{"formula": "Hf_1 on Ta(100)", "xc": "transition-state theory on r2SCAN+rVV10", "remark": "this method missed its lab check on barriers", "hopping rate per path in the easiest direction at 25 °C [s⁻¹]": 5900, "hopping rate per path in the easiest direction at 100 °C [s⁻¹]": 290000, "hopping rate per path in the easiest direction at 250 °C [s⁻¹]": 2.4e+07, "hopping rate per path in the easiest direction at 400 °C [s⁻¹]": 2.8e+08}
{"formula": "one adsorbed Y atom on the bare (100) surface of TiN", "xc": "transition-state theory on RPBE with r2SCAN+rVV10's prefactor", "remark": "the same calculation in r2SCAN+rVV10 missed its lab check on barriers; the program warned about an electronic state; only a scale, as the barrier is under 3 kT", "hopping rate per path in the easiest direction at 250 °C [s⁻¹]": 1.1e+11, "hopping rate per path in the easiest direction at 400 °C [s⁻¹]": 1.9e+11}
{"formula": "single Ag atom adsorbed on Ir(111) at a biaxial strain of −1.5%", "xc": "transition-state theory on r2SCAN+rVV10", "remark": "not checked against measurements", "hopping rate per path in the easiest direction at 25 °C [s⁻¹]": 2.4e+10, "hopping rate per path in the easiest direction at 100 °C [s⁻¹]": 5.4e+10}
{"formula": "P_1 on Au(111)", "xc": "transition-state theory on PBEsol with r2SCAN+rVV10's prefactor", "remark": "the same calculation in r2SCAN+rVV10 missed its lab check on barriers", "hopping rate per path in the easiest direction at 25 °C [s⁻¹]": 2.2e+06, "hopping rate per path in the easiest direction at 100 °C [s⁻¹]": 4.3e+07, "hopping rate per path in the easiest direction at 250 °C [s⁻¹]": 1.3e+09, "hopping rate per path in the easiest direction at 400 °C [s⁻¹]": 8.5e+09}
{"formula": "Si_1 on Zn(0001)", "xc": "transition-state theory on RPBE with r2SCAN+rVV10's prefactor", "remark": "the same calculation in r2SCAN+rVV10 missed its lab check on barriers; only a scale, as the barrier is under 3 kT", "hopping rate per path in the easiest direction at 250 °C [s⁻¹]": 3.6e+11, "hopping rate per path in the easiest direction at 400 °C [s⁻¹]": 6.4e+11}
{"formula": "a single Mo adatom on Al(111) with In in a quarter of its top layer", "xc": "transition-state theory on RPBE", "remark": "not checked against measurements; the adatom is metastable, as it's lower once it enters or rearranges the surface; functionals disagree on its spin; the added element's arrangement is assumed; the prefactor is assumed, and may be tenfold off", "hopping rate per path in the easiest direction at 25 °C [s⁻¹]": 0.79, "hopping rate per path in the easiest direction at 100 °C [s⁻¹]": 390, "hopping rate per path in the easiest direction at 250 °C [s⁻¹]": 490000, "hopping rate per path in the easiest direction at 400 °C [s⁻¹]": 2.7e+07}
{"formula": "isolated Al adatom on Pt(111) under 1.5% biaxial tensile strain", "xc": "transition-state theory on RPBE with PBEsol's prefactor", "remark": "not checked against measurements", "hopping rate per path in the easiest direction at 25 °C [s⁻¹]": 6.1e+08, "hopping rate per path in the easiest direction at 100 °C [s⁻¹]": 3.7e+09, "hopping rate per path in the easiest direction at 250 °C [s⁻¹]": 2.9e+10, "hopping rate per path in the easiest direction at 400 °C [s⁻¹]": 9.1e+10}
{"formula": "a single Os adatom on Fe(100)", "xc": "transition-state theory on RPBE", "remark": "the same calculation in r2SCAN+rVV10 missed its lab check on barriers", "hopping rate per path in the easiest direction at 25 °C [s⁻¹]": 4.1e-05, "hopping rate per path in the easiest direction at 100 °C [s⁻¹]": 0.10, "hopping rate per path in the easiest direction at 250 °C [s⁻¹]": 730, "hopping rate per path in the easiest direction at 400 °C [s⁻¹]": 100000}
{"formula": "a single Pt adatom on bare WC(0001), ending in W", "xc": "transition-state theory on RPBE with r2SCAN+rVV10's prefactor", "remark": "the same calculation in r2SCAN+rVV10 missed its lab check on barriers", "hopping rate per path in the easiest direction at 25 °C [s⁻¹]": 140, "hopping rate per path in the easiest direction at 100 °C [s⁻¹]": 16000, "hopping rate per path in the easiest direction at 250 °C [s⁻¹]": 3.5e+06, "hopping rate per path in the easiest direction at 400 °C [s⁻¹]": 6.9e+07}
{"formula": "a single Ga adatom on Ru(10-10)", "xc": "transition-state theory on r2SCAN+rVV10 with PBEsol's prefactor", "remark": "this method missed its lab check on barriers; the program warned about an electronic state; the slab's magnetism may be an artefact", "hopping rate per path in the easiest direction at 25 °C [s⁻¹]": 960000, "hopping rate per path in the easiest direction at 100 °C [s⁻¹]": 2.4e+07, "hopping rate per path in the easiest direction at 250 °C [s⁻¹]": 9.4e+08, "hopping rate per path in the easiest direction at 400 °C [s⁻¹]": 7.2e+09}
{"formula": "single adatom of Cr on a one-layer-thick WS2 sheet", "xc": "transition-state theory on r2SCAN+rVV10", "remark": "this method missed its lab check on barriers", "hopping rate per path in the easiest direction at 25 °C [s⁻¹]": 3.1e+09, "hopping rate per path in the easiest direction at 100 °C [s⁻¹]": 1.3e+10, "hopping rate per path in the easiest direction at 250 °C [s⁻¹]": 6.8e+10, "hopping rate per path in the easiest direction at 400 °C [s⁻¹]": 1.7e+11}
{"formula": "a single Rh adatom on monolayer MoSe2", "xc": "transition-state theory on r2SCAN+rVV10", "remark": "this method missed its lab check on barriers", "hopping rate per path in the easiest direction at 25 °C [s⁻¹]": 0.044, "hopping rate per path in the easiest direction at 100 °C [s⁻¹]": 33, "hopping rate per path in the easiest direction at 250 °C [s⁻¹]": 63000, "hopping rate per path in the easiest direction at 400 °C [s⁻¹]": 4.2e+06}
{"formula": "a single Cl adatom on bare α-quartz SiO2(0001), closed by siloxane bridges", "xc": "transition-state theory on r2SCAN+rVV10", "remark": "this method missed its lab check on barriers; the search for paths was incomplete; the prefactor is assumed, and may be tenfold off; only a scale, as the barrier is under 3 kT", "hopping rate per path in the easiest direction at 25 °C [s⁻¹]": 4.4e+11, "hopping rate per path in the easiest direction at 100 °C [s⁻¹]": 9.4e+11, "hopping rate per path in the easiest direction at 250 °C [s⁻¹]": 2.4e+12, "hopping rate per path in the easiest direction at 400 °C [s⁻¹]": 4.3e+12}
{"formula": "Ir_1 on Nb(110)", "xc": "transition-state theory on r2SCAN+rVV10", "remark": "this method missed its lab check on barriers", "hopping rate per path in the easiest direction at 25 °C [s⁻¹]": 68, "hopping rate per path in the easiest direction at 100 °C [s⁻¹]": 7400, "hopping rate per path in the easiest direction at 250 °C [s⁻¹]": 1.6e+06, "hopping rate per path in the easiest direction at 400 °C [s⁻¹]": 3.1e+07}
{"formula": "Ni_1 on W(211)", "xc": "transition-state theory on r2SCAN+rVV10 with PBEsol's prefactor", "remark": "this method missed its lab check on barriers; the program warned about an electronic state; the slab's magnetism may be an artefact", "hopping rate per path in the easiest direction at 25 °C [s⁻¹]": 4800, "hopping rate per path in the easiest direction at 100 °C [s⁻¹]": 280000, "hopping rate per path in the easiest direction at 250 °C [s⁻¹]": 3e+07, "hopping rate per path in the easiest direction at 400 °C [s⁻¹]": 3.9e+08}
{"formula": "a single Zn adatom on bare Ge(100), with buckled dimers (p(2×2))", "xc": "transition-state theory on rev-vdW-DF2 with r2SCAN+rVV10's prefactor", "remark": "the same calculation in r2SCAN+rVV10 missed its lab check on barriers", "hopping rate per path in the easiest direction at 25 °C [s⁻¹]": 530000, "hopping rate per path in the easiest direction at 100 °C [s⁻¹]": 1.3e+07, "hopping rate per path in the easiest direction at 250 °C [s⁻¹]": 4.6e+08, "hopping rate per path in the easiest direction at 400 °C [s⁻¹]": 3.4e+09}